DFT results

| Crystal | Case | Functional | Remark | Quadrupole coupling C_Q of ⁷¹Ga [MHz] |
|---|---|---|---|---|
| a-InGaZnO₄ at a low density of 5.24 g/cm³ | Ga atom (bonded to 4 O; 3.91 Å from the defect) at an O vacancy (charge +2; the missing O was bonded to 1 Ga and 2 Zn; nearest metals Zn at 2.1 Å, Zn at 3.1 Å, Zn at 3.3 Å, Zn at 3.4 Å and In at 3.4 Å) | LAK on r²SCAN geometries | such values missed their lab check; a learned potential made the glass; includes a lasting rearrangement of the glass | 24.1 |
| Ga₂O₃ in the amorphous phase | Ga atom (bonded to 4 O; 2.48 Å from the defect) at interstitial H (charge +1; as a hydroxyl; nearest metals Ga at 2.5 Å, Ga at 2.6 Å, Ga at 2.9 Å, Ga at 3.0 Å and Ga at 3.3 Å) | LAK on r²SCAN geometries | such values missed their lab check; a learned potential made the glass | 21.8 |